HSE06 on r2SCAN geometries gives an O atom (bonded to 3 Ga; 3.41 Å from the defect) at an O vacancy (charge 0; the missing O was bonded to 2 Ga and 2 Zn; nearest metals Ga at 1.6 Å, Ga at 1.8 Å, Zn at 2.5 Å, Zn at 2.6 Å and Zn at 2.8 Å) in amorphous oxide of Ga and Zn in the atomic ratio 2:1 (remark: such values missed their lab check; a learned potential made the glass) a C_Q(¹⁷O) of 5.77 MHz.

HSE06-D3(BJ)//r2SCAN+rVV10 predicts that the etch step (*Ge)2(*GeH)GeF + F(g) → (*Ge)2GeF2 + *GeH• (F• breaking the Ge-Ge dimer bond) on Ge(100)-(2×1), with one H on each dimer atom (1.28 nm² cell) (remark: not checked against measurements) has a reaction energy from the separated reactants to the product of -3.18 eV.

optB88-vdW//rev-vdW-DF2 gives the loss of the acac ligand from Al(acac)(CH3)* yielding Al(CH3)* + acac* on the Al/Ru termination of RuAl(110) (acac: acetylacetonate) (remark: this method puts whole depositions too far uphill) a reaction energy at infinite separation of the adsorbed species of 0.57 eV.

rev-vdW-DF2 gives the reaction Al(CH3)3I* → Al(CH3)2I* + CH3* on Al/Cu-terminated η2-CuAl(001) (axes b < c < a) an Al-C bond length in the transition state (breaking bond) of 3.56 Å, an imaginary frequency of the transition state (magnitude, rigid slab) of 44 1/cm, a net charge on the adsorbate at the saddle point (Bader partitioning) of -0.77 e and a ΔE_ZPE‡ for the forward reaction of -0.02 eV.

r2SCAN + transition-state theory with a kT/h prefactor gives C dangling-bond defect with three C back-bonds near the SiO2/diamond(111) interface (0.7 Å into the diamond from interface 1, total charge 0, reaction: C• + H2 → C-H + H) (remark: one path at one site in one model; not checked against measurements) a common logarithm of the forward rate coefficient in s⁻¹, with zero-point correction, at 125 °C of 6.6, a common logarithm of the forward rate coefficient in s⁻¹, with zero-point correction, at 400 °C of 9.4, a base-10 logarithm of the reverse rate constant (s⁻¹) including zero-point energy at 125 °C of 8.0 and a base-10 logarithm of the reverse rate constant (s⁻¹) including zero-point energy at 400 °C of 10.2.

r2SCAN+rVV10 gives an isolated Al adatom at the B-type step (triangular microfacet) on Ag(111) (remark: this method missed its lab check on barriers; the adatom is metastable, as it's lower once it enters or rearranges the surface) an activation energy for adatom hopping on the upper terrace of 0.038 eV, an energy barrier for hops parallel to the step, at its lower edge of 0.279 eV, a barrier for adatom descent by rolling over the step edge, from the upper-edge site of 0.429 eV, an E_ES (hopping), descent saddle relative to terrace saddle of 0.381 eV, an E_ex for descent of the step (from the upper edge) of 0.001 eV and an Ehrlich-Schwoebel (ES) barrier, exchange mechanism, as descent saddle minus terrace saddle of -0.046 eV.

HSE06 on r2SCAN+rVV10 geometries gives GaN:Ca,Zr (8.33 and 8.33 cat%, respectively), layered hexagonal structure with the layers fixed flat (lattice-matched in plane to wurtzite (0001), biaxially strained by +2%, one SQS supercell (Ga40Ca4Zr4N48)) (remark: this method missed its lab check) a theoretical energy gap (counting any defect levels) of 2.53 eV.

r2SCAN+rVV10 predicts that the reaction N(g) → N(surface) on initially unpassivated rhodium (111) surface with nitrogen adsorbed to an areal density of 12.1 atoms/nm² (periodic surface cell, 0.75 nm² in area) (remark: this method missed its lab check; a rebuilt layer, which a real surface needn't reach; r2SCAN+rVV10's magnetism here may be an artefact) has a mean energy change of the reaction on going from zero to this coverage of -4.56 eV.

r2SCAN+rVV10 gives the band of the Si-H stretch of SiH bonded to two Ge and Si (one mode per cell) at the reacting site after the step SiH3CH3(g) → SiH2CH3* + H* (at the two atoms of one dimer (bare Si and bare Si)) on clean Si0.5Ge0.5(001)-2×1 slab (computational cell 2.5 nm² in area) (remark: the product may have lower forms) a harmonic wavenumber of 2152 1/cm, an anharmonic wavenumber ν̃_anh (Morse approximation) of 2072 1/cm and a harmonic wavenumber with deuterium substituted for hydrogen of 1548 1/cm.

r2SCAN+rVV10 predicts that a surface Hf atom (bonded to 6 O, and to O of the adsorbate; 3.3 Å below the adsorbate-free surface's top heavy atom; one of 2 alike) beside intact adsorbed Ti(OMe)4 on amorphous HfO2 with 6.7 OH per nm² (coverage 0.84 per nm²) (remark: one small patch, and a learned potential made the glass; a bond of the surface opens) has a smallest bond length d(Hf–O) of 2.05 Å, a maximum Hf–O bond length of 2.19 Å and a Hf–O bond length to the adsorbate of 2.20 Å.

r2SCAN meta-GGA gives Ru in Fm-3m (in biaxial tension in (110), equal strains in the plane, free along its normal) (remark: past the first instability in r2SCAN) an E_strain at 4% biaxial strain of 85.1 meV atom⁻¹, an E_strain at 6% biaxial strain of 181.1 meV atom⁻¹, an E_strain at 8% biaxial strain of 302.9 meV atom⁻¹, an E_strain at 10% biaxial strain of 443.6 meV atom⁻¹, an E_strain at 12% biaxial strain of 597.0 meV atom⁻¹ and an E_strain at 14% biaxial strain of 758.1 meV atom⁻¹.

ωB97M-V//ωB97X-D3(BJ) predicts that gaseous Sn(MeCp)2 (name: bis(methylcyclopentadienyl)tin) (remark: not checked against measurements) has a vertical ionisation energy (VIE) of 7.68 eV, an adiabatic ionization potential with rearrangement of the cation of 6.92 eV, an adiabatic electron affinity including structural rearrangement of the anion of 0.31 eV and a vertical detachment energy of the isomerized anion of 1.51 eV.

r2SCAN ΔSCF on r2SCAN+rVV10 geometries predicts that an N atom (in Cl3H5HfN3Ti; bonded to H, Ti and Hf) of the adsorbed product of the step Hf-N-H* + TiCl4 → Hf-N-TiCl3* + HCl (earlier: HfCl4 binds at N-H and loses Cl as HCl, then NH3 replaces the grafted group's Cl with NH2, releasing HCl (three times)) on β-Si3N4(0001) surface with 6.0 NH2 and 6.0 NH groups per nm² (surface coverage 0.67 nm⁻²) (remark: not checked against measurements; the product may have lower forms) has a XPS chemical shift of N 1s vs. N bonded to 3 H in NH3(g) of -5.50 eV, an initial-state component of the N 1s binding energy shift with respect to N coordinated by 3 H atoms in gaseous NH3 of -1.83 eV and a final-state component ΔE_final of the N 1s shift from N bonded to 3 H in NH3 gas of -3.67 eV.

PBE0-D4//rev-vdW-DF2 gives the sublimation Al2(NMe2)4(Me)2(s) → Al2(NMe2)4(Me)2(g) (molecular crystal, P21/c, Z = 4 per primitive cell, hypothetical packing taken from the Ga analogue, ordered model of a disordered structure) (remark: the same calculation in rev-vdW-DF2 missed its lab check on differences between like compounds) a ΔH_sub(298 K) of 86.2 kJ mol⁻¹.

rev-vdW-DF2//r2SCAN+rVV10 gives the reaction C2H5* → H* + C2H4(g) (β-hydride elimination; the group's β H atom goes to a surface Sb atom that is bonded to its site) at two bonded surface atoms (Al-C2H5 and bare Sb) on otherwise clean AlSb(110) surface (slab model with a 1.61 nm² lateral cell) (remark: not checked against measurements) a reaction energy to the separated products of 1.93 eV, a ΔE_r to the adsorbed product state, prior to desorption of 1.40 eV and a product desorption energy of 0.54 eV.

HSE06 hybrid DFT predicts that Sb-site H in ordered AlSb0.125As0.875 in F-43m (ordered alloy) has a H–Al nearest-neighbour bond length for charge +2 of 1.91 Å, an off-center distance of the H dopant, charge state +2 of 0.91 Å, a H–Al nearest-neighbour bond length for charge 0 of 1.67 Å, an off-center distance of the H dopant, charge state 0 of 1.32 Å, a H–Al nearest-neighbour bond length for charge -2 of 1.63 Å and an off-center distance of the H dopant, charge state -2 of 1.33 Å.